Simulation summary

| compound | theory | spin multiplicity 2S+1 of the electronic ground state |
|---|---|---|
| gaseous Cu(C5Me5)2 | ωB97M-V//PBE0-D3(BJ) | 2 |